Calculated properties

tetragonal tungsten disilicide (space group #139), neutral silicon-site vacancy (V_{Si}), 27-atom cell, W-rich growth conditions / PET-OMat-S (machine-learned potential) / formation energy 1.74 eV
rhombohedral Ge3Si3N8 (space group #146), neutral nitrogen-site vacancy (V_{N}) (next to 3 Si), pure-element reservoirs, 28-atom supercell / DFT (PBEsol) (remark: doubtful) / formation energy 5.22 eV
rhombohedral KBe2BO3F2 (space group #155), neutral oxygen interstitial (O_{i}), pure-element reservoirs, 36-atom supercell / MACE-MPA-0+D3(BJ) (machine-learned potential) / formation energy 1.82 eV
WSSe (space group P-6m2), neutral S vacancy, 24-atom cell, from the pure elements / PET-MAD-S 1.6+D3(BJ) (machine-learned potential) / formation energy 3.94 eV
orthorhombic FeNiB2 (space group #38), neutral boron-site vacancy (V_{B}) (site 1 of 2), pure-element reservoirs, 24-atom supercell / PET-OMat-S (machine-learned potential) / formation energy 0.95 eV
GaAl4As5 (space group Imm2), neutral Al vacancy (site 1 of 2), 30-atom cell, from the pure elements / MACE-MPA-0 (machine-learned potential) / formation energy 3.21 eV
rhombohedral IGZO (space group #160), neutral oxygen-site vacancy (V_{O}) (next to 3 In and 1 Zn), pure-element reservoirs, 28-atom supercell / DFT (PBE) (remark: doubtful: it includes the strain energy of another functional's geometry) / formation energy 3.93 eV
trigonal TaSiC2 (space group #156), neutral tantalum interstitial (Ta_{i}), pure-element reservoirs, 36-atom supercell / DFT (PBE) / formation energy 4.90 eV
AgAuO (space group Cmme), neutral Ag-on-Au antisite, 24-atom cell, from the pure elements / RPBE (remark: doubtful: it includes the strain energy of another functional's geometry) / formation energy -0.20 eV
hexagonal MoSiC2 (space group #186), neutral molybdenum-site vacancy (V_{Mo}), pure-element reservoirs, 32-atom supercell / DFT-LDA (remark: doubtful: it includes the strain energy of another functional's geometry) / formation energy 3.02 eV
tetragonal TaSi5Ge6 (space group #115), neutral silicon on the germanium site (Si_{Ge}) (site 1 of 3), pure-element reservoirs, 24-atom supercell / MACE-MPA-0 (machine-learned potential) / formation energy -0.11 eV
cristobalite-type boron arsenate, neutral arsenic on the boron site (As_{B}), pure-element reservoirs, 30-atom supercell / DFT-LDA (remark: doubtful: it includes the strain energy of another functional's geometry) / formation energy 5.50 eV
wurtzite tin carbide, neutral carbon-site vacancy (V_{C}), 36-atom cell, Sn-rich growth conditions / DFT (PBEsol) / formation energy 2.22 eV
orthorhombic HfTiSi4 (space group #38), neutral hafnium on the titanium site (Hf_{Ti}), pure-element reservoirs, 30-atom supercell / PET-OMAD-S (machine-learned potential) / formation energy 0.16 eV
trigonal CdZn3O4 (space group #156), neutral cadmium-site vacancy (V_{Cd}), pure-element reservoirs, 32-atom supercell / DFT (PBEsol) / formation energy 4.37 eV
Ca4PBiO (space group I4mm), neutral P vacancy, 35-atom cell, from the pure elements / r2SCAN+D4 (remark: doubtful: it includes the strain energy of another functional's geometry) / formation energy 4.63 eV
monoclinic CuAl7 (space group #10), neutral copper-site vacancy (V_{Cu}), 32-atom cell, Al-rich growth conditions / r2SCAN meta-GGA (remark: doubtful: it includes the strain energy of another functional's geometry) / formation energy 0.69 eV
orthorhombic YSc3InN5 (space group #44), neutral scandium-site vacancy (V_{Sc}) (site 3 of 3), pure-element reservoirs, 30-atom supercell / DFT (PBE) (remark: doubtful: it includes the strain energy of another functional's geometry) / formation energy 8.55 eV
trigonal SnSi3Ge4 (space group #156), neutral germanium-site vacancy (V_{Ge}) (site 4 of 4), pure-element reservoirs, 32-atom supercell / AM05 (remark: doubtful: it includes the strain energy of another functional's geometry) / formation energy 3.18 eV
Ga6P3As2Sb (space group P3m1), neutral Ga vacancy (next to 4 P), 36-atom cell, from the pure elements / DFT (PBE) / formation energy 3.62 eV
cubic calcium fluoride (space group #225), neutral fluorine-site vacancy (V_{F}), 24-atom cell, Ca-rich growth conditions / r2SCAN+D3(BJ)-ATM / formation energy 0.68 eV
TaTiSi2 (space group Cmmm), neutral Si vacancy, 32-atom cell, from the pure elements / DFT (PBE) / formation energy 1.96 eV
GeAsSe, neutral Ge vacancy (site 1 of 2) in a sheet, 24-atom cell, from the pure elements / DFT (PBE) / formation energy 2.25 eV
orthorhombic Sn2CSi5 (space group #35), neutral silicon-site vacancy (V_{Si}) (site 2 of 3), pure-element reservoirs, 32-atom supercell / DFT (PBEsol) / formation energy 0.86 eV
w-BN (space group P63mc), neutral N vacancy, 36-atom cell, N-rich / r2SCAN+rVV10 (remark: doubtful: it includes the strain energy of another functional's geometry) / formation energy 8.30 eV
tetragonal hafnium silicate (space group #141), neutral silicon on the hafnium site (Si_{Hf}), pure-element reservoirs, 36-atom supercell / DFT (PBE) (remark: doubtful) / formation energy 6.74 eV
trigonal TiSnSe4 (space group #156), neutral titanium interstitial (Ti_{i}), pure-element reservoirs, 24-atom supercell / MACE-MPA-0 (machine-learned potential) (remark: doubtful: it includes the strain energy of another functional's geometry) / formation energy -2.11 eV
monoclinic potassium tungstate (space group #12), neutral tungsten-site vacancy (V_{W}), pure-element reservoirs, 28-atom supercell / DFT (PBEsol) / formation energy 16.31 eV
cubic BeCo2Si (space group #225), neutral cobalt on the beryllium site (Co_{Be}), pure-element reservoirs, 32-atom supercell / DFT (PBEsol) / formation energy 1.94 eV
hexagonal SiGe (space group #186), neutral silicon-site vacancy (V_{Si}) (site 1 of 2), 32-atom cell, Ge-rich growth conditions / MACE-MPA-0 (machine-learned potential) / formation energy 2.04 eV
TiNbCN (space group R3m), neutral C interstitial, 28-atom cell, from the pure elements / DFT (PBEsol) / formation energy 4.51 eV
rhombohedral Hf4C3N (space group #166), neutral nitrogen on the carbon site (N_{C}) (site 2 of 2), pure-element reservoirs, 32-atom supercell / PET-OMAD-S (machine-learned potential) / formation energy -2.28 eV